{"compound": "Al", "space_group": "I4/mmm, #139", "method": "HSE06", "remark": "doubtful", "N(E) within ~0.4 eV of EF [states/eV per atom]": 0.325}
{"compound": "Zr₅Si₃", "space_group": "Fmmm, #69", "system": "Ge_Si (9-fold site), on 1 of 12 sublattice sites", "method": "HSE06", "N(E) within ~0.4 eV of EF [states/eV per atom]": 0.700}
{"compound": "Zr₆AlC₄", "space_group": "P2₁/m, #11", "system": "neutral V_Al, cell size N_atoms = 44", "method": "GGA-PBEsol", "N(E) within ~0.4 eV of EF [states/eV per atom]": 0.421}
{"compound": "Ag₃ZnIn₃", "space_group": "P6₃/mmc, #194", "method": "GGA-PBEsol", "N(E) within ~0.4 eV of EF [states/eV per atom]": 0.315}
{"compound": "Y₆BiAs₂S₃", "space_group": "P1̄, #2", "system": "neutral As_S (site 1 of 2), cell size N_atoms = 36", "method": "r²SCAN", "N(E) within ~0.4 eV of EF [states/eV per atom]": 0.308}
{"compound": "Ti5NbC3N3", "space_group": "P3m1", "system": "O substituting for N (site 3 of 3), 1 in 12", "method": "r2SCAN+D3(BJ)-ATM", "N(E) within ~0.4 eV of EF [states/eV per atom]": 0.325}
{"compound": "MoW2ZrS6Te2", "space_group": "Imm2", "method": "HSE06+D3(BJ)", "N(E) within ~0.4 eV of EF [states/eV per atom]": 0.281}
{"compound": "TiMo8", "space_group": "I4/mmm", "system": "neutral Mo vacancy (next to 6 Mo and 2 Ti), 27-atom cell", "method": "HISS", "N(E) within ~0.4 eV of EF [states/eV per atom]": 0.485}
{"compound": "Ca₂MgNi₄Sb₃", "space_group": "P4̄m2, #115", "system": "neutral Mgᵢ, cell size N_atoms = 30", "method": "HSE06", "N(E) within ~0.4 eV of EF [states/eV per atom]": 0.303}
{"compound": "MgY2", "space_group": "P4/mmm", "method": "optB88-vdW", "N(E) within ~0.4 eV of EF [states/eV per atom]": 1.319}
{"compound": "Ti₅GaSi₂", "space_group": "I4/mcm, #140", "system": "neutral Ga_Ti (11-fold site), cell size N_atoms = 32", "method": "r²SCAN", "N(E) within ~0.4 eV of EF [states/eV per atom]": 0.962}
{"compound": "SnGe₄Si₉", "space_group": "R3m, #160", "system": "neutral Ge_Si (site 8 of 9), cell size N_atoms = 42", "method": "GGA-PBEsol", "N(E) within ~0.4 eV of EF [states/eV per atom]": 0.100}
{"compound": "SrPtCuZn", "space_group": "R3m, #160", "method": "HSE12s", "remark": "doubtful", "N(E) within ~0.4 eV of EF [states/eV per atom]": 0.320}
{"compound": "Y₂PdAu₃Ga₄", "space_group": "P4̄m2, #115", "system": "neutral V_Ga (site 3 of 3), cell size N_atoms = 30", "method": "r2SCAN+rVV10", "N(E) within ~0.4 eV of EF [states/eV per atom]": 0.424}
{"compound": "FeCo7Ni2", "space_group": "P-1", "method": "GGA-PBEsol", "N(E) within ~0.4 eV of EF [states/eV per atom]": 1.104, "spin polarization near the Fermi level [%]": -55.17, "largest local magnetic moment (spin contribution) [μ_B]": 2.564}
{"compound": "Ti₃Al", "space_group": "I4/mmm, #139", "system": "Pb_Al, on 1 of 9 sublattice sites", "method": "r2SCAN+SOC", "N(E) within ~0.4 eV of EF [states/eV per atom]": 1.000}
{"compound": "MnSe", "space_group": "P6₃/mmc, #194", "method": "PBEsol+SOC", "remark": "not the ground state", "N(E) within ~0.4 eV of EF [states/eV per atom]": 0.804, "largest local magnetic moment (spin contribution) [μ_B]": 3.586, "max. abs. orbital moment on a single atom [μ_B]": 0.032}
{"compound": "Mg3Y4Ga", "space_group": "P4/mmm", "system": "Ag substituting for Mg (next to 6 Mg and 8 Y), 1 in 12", "method": "HSE06", "N(E) within ~0.4 eV of EF [states/eV per atom]": 0.666}
{"compound": "ZrPtPd₂", "space_group": "P4/mmm, #123", "system": "Ti_Zr, on 1 of 8 sublattice sites", "method": "r2SCAN+SOC", "remark": "doubtful: the average over energy may be far from the value at the Fermi level itself, and can even change the other way", "N(E) within ~0.4 eV of EF [states/eV per atom]": 0.454}
{"compound": "NiGa₅", "space_group": "I4/mcm, #140", "system": "Cu_Ni, on 1 of 4 sublattice sites", "method": "r2SCAN+rVV10", "remark": "doubtful", "N(E) within ~0.4 eV of EF [states/eV per atom]": 0.210}
{"compound": "SrLaRh2N2", "space_group": "P-4m2", "system": "neutral N interstitial, 24-atom cell", "method": "HISS", "N(E) within ~0.4 eV of EF [states/eV per atom]": 0.310}
{"compound": "MnCoPdNi", "space_group": "P42/mmc", "system": "neutral Mn-on-Co antisite, 32-atom cell", "method": "GGA-PBEsol", "N(E) within ~0.4 eV of EF [states/eV per atom]": 1.244, "spin polarization near the Fermi level [%]": 3.37, "total magnetization of the cell [μ_B]": 45.29, "largest local magnetic moment (spin contribution) [μ_B]": 3.385}
{"compound": "tetragonal Pt₂Si", "system": "Mn_Si, on 1 of 8 sublattice sites", "method": "r2SCAN+rVV10", "remark": "doubtful: the cell's symmetry or starting geometry may have kept it from a lower structure", "N(E) within ~0.4 eV of EF [states/eV per atom]": 0.333}
{"compound": "YAlGe", "space_group": "I4/mmm, #139", "method": "r2SCAN+SOC", "N(E) within ~0.4 eV of EF [states/eV per atom]": 0.392}
{"compound": "Ga2Al4N3As3", "space_group": "P3m1", "method": "optB88-vdW", "N(E) within ~0.4 eV of EF [states/eV per atom]": 0.084}
{"compound": "Hf₃ZrTaS₁₀", "space_group": "P3m1, #156", "system": "Nb_Hf (site 2 of 3), on 1 of 9 sublattice sites", "method": "vdW-DF-C09", "N(E) within ~0.4 eV of EF [states/eV per atom]": 0.282}
{"compound": "FeRhS4", "space_group": "P21/c", "method": "GGA-PBEsol", "N(E) within ~0.4 eV of EF [states/eV per atom]": 0.617}
{"compound": "Cu₃AsS₄", "space_group": "P4̄3m, #215", "system": "B_As, on 1 of 4 sublattice sites", "method": "BEEF-vdW", "N(E) within ~0.4 eV of EF [states/eV per atom]": 0.478}
{"compound": "TaNbWSi₆", "space_group": "Fmm2, #42", "method": "rev-vdW-DF2", "N(E) within ~0.4 eV of EF [states/eV per atom]": 0.256}
{"compound": "Ga₄NP₂As", "space_group": "P3m1, #156", "system": "neutral Ga_As, cell size N_atoms = 32", "method": "HSE06", "N(E) within ~0.4 eV of EF [states/eV per atom]": 0.059}
{"compound": "Pd₄In₃", "space_group": "R3̄, #148", "system": "Sn_In, on 1 of 12 sublattice sites", "method": "HSEsol", "N(E) within ~0.4 eV of EF [states/eV per atom]": 0.263}
{"compound": "Mg2La3Al7", "space_group": "R-3m", "method": "HSE06", "N(E) within ~0.4 eV of EF [states/eV per atom]": 0.326}